DFT results

compound  space group  system  method  remark  result
Rb3K2CuSb2 (rubidium potassium copper antimonide)  R-3m  Ca(Rb) defect (next to 3 Cu, 4 K, 4 Rb and 3 Sb), 1 of 12 replaced  r²SCAN  doubtful: the moment doesn't fit the electron count, so bands are partly filled on this k-mesh  total spin moment per cell 0.885 Bohr magnetons; maximum site-projected spin moment 0.148 Bohr magnetons
MnZn3Te4 (manganese zinc telluride)  P-42m  Bi(Te) defect, 1 of 16 replaced  PBEsol  -  total spin moment per cell 1 Bohr magnetons; maximum site-projected spin moment 4.205 Bohr magnetons
ZrFe12 intermetallic  Immm  Vac(Fe)^{0} defect (site 3 of 3), calculated in a cell of 26 atoms  HISS  -  total spin moment per cell 62.09 Bohr magnetons; maximum site-projected spin moment 3.178 Bohr magnetons
TiP2S6  R3  Li(i)^{0} defect, calculated in a cell of 36 atoms  rVV10  -  total spin moment per cell 1 Bohr magnetons; maximum site-projected spin moment 0.249 Bohr magnetons
Cs2RbFeF6  Fm-3m  Mn substituting for Fe, 1 in 4  HISS  -  total spin moment per cell 19 Bohr magnetons; maximum site-projected spin moment 4.332 Bohr magnetons
Cs2Rb2OBr2  I4/mmm  Vac(Br)^{0} defect, calculated in a cell of 35 atoms  r²SCAN  -  total spin moment per cell 1 Bohr magnetons; maximum site-projected spin moment 0.013 Bohr magnetons
Mg4STe3  Pmm2  Vac(Mg)^{0} defect (next to 4 Te), calculated in a cell of 32 atoms  AM05  doubtful: the moment doesn't fit the electron count, so bands are partly filled on this k-mesh  total spin moment per cell 1.778 Bohr magnetons; maximum site-projected spin moment 0.192 Bohr magnetons
W2STe3  P-3m1  Ta(W) defect (next to 6 Te), 1 of 12 replaced  B3PW91  doubtful  total spin moment per cell 0.500 Bohr magnetons; maximum site-projected spin moment 0.058 Bohr magnetons
Rb2ZrClBr5  I4mm  S(Cl) defect, 1 of 4 replaced  HSE06  -  total spin moment per cell 1 Bohr magnetons; maximum site-projected spin moment 0.608 Bohr magnetons
IrCo2Al3 intermetallic  P4/mmm  In(Ir) defect, 1 of 4 replaced  PBEsol  doubtful  total spin moment per cell 2.949 Bohr magnetons
Ba2LaRuO6 (barium lanthanum ruthenium oxide)  P-1  Lu(Ba) defect, 1 of 6 replaced  GAM  not the ground state  total spin moment per cell 7.999 Bohr magnetons
Ca5CoO6 (calcium cobalt oxide)  C2/m  H(i)^{0} defect, calculated in a cell of 36 atoms  LDA  -  total spin moment per cell 8 Bohr magnetons; maximum site-projected spin moment 2.473 Bohr magnetons
Cs3Rb2AuBi2 intermetallic  R-3m  Vac(Rb)^{0} defect, calculated in a cell of 32 atoms  r²SCAN  -  total spin moment per cell 0.959 Bohr magnetons; maximum site-projected spin moment 0.051 Bohr magnetons
zircon-type LuVO4  I41/amd  Li substituting for V, 1 in 6  PBEsol  doubtful  total spin moment per cell 4 Bohr magnetons; maximum site-projected spin moment 0.720 Bohr magnetons
InYAl2N4 (indium yttrium aluminum nitride)  P3m1  Ti(Al) defect (site 1 of 2), biaxially strained by +3% in the ordered crystal's own (0001) plane, 1 out of 8  PBEsol  doubtful: the moment doesn't fit the electron count, so bands are partly filled on this k-mesh  total spin moment per cell 0.556 Bohr magnetons; maximum site-projected spin moment 0.154 Bohr magnetons
LaFe3Ge2  P63/mmc  neutral N interstitial, 36-atom cell  r²SCAN  doubtful  total spin moment per cell 42.4 Bohr magnetons
Fr2AgInCl6 (francium silver indium chloride)  Fm-3m  Zn(In) defect, 1 of 4 replaced  HSE06  doubtful  total spin moment per cell 0.250 Bohr magnetons; maximum site-projected spin moment 0.027 Bohr magnetons
CaSnF6 (calcium tin fluoride)  Fm-3m  In(Sn) defect, 1 of 4 replaced  WC  -  total spin moment per cell 1 Bohr magnetons; maximum site-projected spin moment 0.120 Bohr magnetons
MnB2TiO6  R-3  Al(B) defect, 12.5% Al substitution  r2SCAN+SOC  -  total spin moment per cell 20 Bohr magnetons; maximum site-projected spin moment 4.558 Bohr magnetons; largest single-atom μ_orb (magnitude) 0.001 Bohr magnetons
CaPuO4 (calcium plutonium oxide)  R-3m  Ca(Pu)^{0} defect, calculated in a cell of 24 atoms  r²SCAN  -  total spin moment per cell 1.999 Bohr magnetons; maximum site-projected spin moment 1.306 Bohr magnetons
Mn2CoAl intermetallic  F-43m  Re(Co) defect, 1 of 8 replaced  r2SCAN+rVV10  doubtful  total spin moment per cell 62 Bohr magnetons; maximum site-projected spin moment 3.672 Bohr magnetons
In3GaTeSe3  R3m  Si substituting for Ga, 1 in 4  optPBE-vdW  doubtful  total spin moment per cell 0.357 Bohr magnetons; maximum site-projected spin moment 0.025 Bohr magnetons
Mg2CdZnSe4 (magnesium cadmium zinc selenide)  P3m1  Sb(Cd) defect, 1 of 4 replaced  PBEsol+SOC  doubtful: the moment doesn't fit the electron count, so bands are partly filled on this k-mesh  total spin moment per cell 0.683 Bohr magnetons; maximum site-projected spin moment 0.181 Bohr magnetons; largest single-atom μ_orb (magnitude) 0.001 Bohr magnetons
orthorhombic BeSiN2  Pna21  Mn substituting for Be, 1 in 8  r2SCAN+rVV10  -  total spin moment per cell 5 Bohr magnetons; maximum site-projected spin moment 3.958 Bohr magnetons